[r2SCAN] CaFeGe2Ir (space group I-4m2, #119): volume = 17.6 Å³ per atom